Calculated properties

## CsRb2Cl3 (P-3m1)
PET-MAD-S 1.6 (machine-learned potential) results
minimum optical phonon frequency ω<sub>min</sub> at the Γ point (imaginary modes negative): 48.71 1/cm

## YTiS (P4/nmm)
LDA results
remark: doubtful: it includes the strain energy of another functional's geometry
formation energy from the elements: -1.33 eV per atom

## InAu2Sb (Pm), +0.75% uniaxial strain along [010]
rev-vdW-DF2 results
N(E) within ~0.2 eV of E<sub>F</sub>: 0.411 states/eV per atom
average Fermi velocity: 8.717 10⁵ m/s
E<sub>strained</sub> − E<sub>unstrained</sub>: 0.223 meV/atom
uniaxial tensile stress (negative in compression): 0.317 GPa

## CsRb<sub>4</sub>I<sub>2</sub>Cl<sub>3</sub> (Immm, no. 71)
PBEsol results
remark: doubtful
harmonic mean of the directional hole effective masses: 1.385 m₀